First-principles data

Formula & Space group & System & Functional & Remark & Result \\
\hline
orthorhombic Pb$_{5}$SSe$_{2}$Te$_{2}$ & Immm, no. 71 & - & PET-OMat-S (machine-learned potential) & without LO-TO splitting & highest zone-center phonon frequency 172 cm-1 \\
tetragonal Sc$_{4}$AgCu & P4/mmm, no. 123 & Cd substituting for Cu (Cd$_\text{Cu}$), 1/4 substitution & MACE-MPA-0 (machine-learned potential) & - & substitution energy 0.1 eV \\
(1 1 0) tetragonal Co$_{5}$Pd surface & P4/mmm, no. 123 & film thickness 5.4 Å & SevenNet-l3i5 (machine-learned potential) & - & surface energy 2.4 J/m2 \\
tetragonal Co$_{8}$Pt & I4/mmm, no. 139 & neutral Co vacancy defect (v$_\text{Co}$) (next to 10 Co and 2 Pt), cobalt-rich, 27 atoms/cell & r²SCAN & - & formation energy 1.5 eV \\
tetragonal Hf$_{3}$Zr$_{3}$TiN$_{7}$ & I4mm, no. 107 & C substituting for N (C$_\text{N}$) (site 5 of 7), C doping level: 7.14% & PBEsol & - & density of states within about 0.4 eV of the Fermi level 0.327 states/eV per atom \\
MgGa2GeN4 & I-42m & (100) surface, 11.4 Å film & r²SCAN+SOC & - & electron affinity 5.7 eV \\
La2Y4Sn3N2 & I-4m2 & - & r²SCAN & - & calculated band gap 0.0 eV \\
orthorhombic Sc$_{3}$Si & Pnma, no. 62 & neutral Sc vacancy defect (v$_\text{Sc}$) (12-fold site), supercell size: 32 atoms & MGGAC & - & density of states within about 0.4 eV of the Fermi level 1.018 states/eV per atom \\
orthorhombic Zn$_{4}$Se$_{3}$Te & Pmm2, no. 25 & Cl substituting for Te (Cl$_\text{Te}$), 1/4 substitution & rVV10 & - & substitution energy -0.3 eV \\
Ta2VO6 & P42/mnm & Bi substituting for V, 1 in 4 & r²SCAN+rVV10 & not the ground state; doubtful: the moment doesn't fit the electron count, so bands are partly filled on this k-mesh & calculated widest gap near the Fermi level 0.497 eV; calculated gap between filled and empty levels 0.000 eV \\
(1 0 0) tetragonal YRh$_{2}$B$_{2}$C surface & I4/mmm, no. 139 & film thickness 3.7 Å & r²SCAN+SOC & - & calculated band gap 0.0 eV \\
(1 1 0) cubic Ni$_{2}$MnIn surface & Fm-3m, no. 225 & film thickness 6.3 Å & AM05 & - & net magnetic moment 1.1 μB/atom \\
trigonal HfTa$_{5}$C$_{6}$ & P-3m1, no. 164 & neutral Hf on the Ta site (Hf$_\text{Ta}$) (site 2 of 3), 48-atom host supercell, chemical potentials taken from the elemental phases & PBEsol & - & formation energy -0.8 eV \\
tetragonal Fe$_{8}$Pt$_{7}$Sb & I4/mmm, no. 139 & intermediate pair configuration & SevenNet-l3i5 (machine-learned potential) & - & interaction energy of the pair (negative for attraction) -0.496 eV \\
Fe$_{5}$CoNi$_{4}$ & - & slab cut parallel to the (110) plane, ~8 Å slab cut parallel to {310} of the tetragonal parent structure, with Pt occupying the outermost Fe sites & v2-sregTM & - & work function 4.7 eV \\
tetragonal BaPt$_{2}$Zn$_{2}$ & I4/mmm, no. 139 & - & r²SCAN & - & lattice constant a 4.360 Å; lattice constant c 10.99 Å \\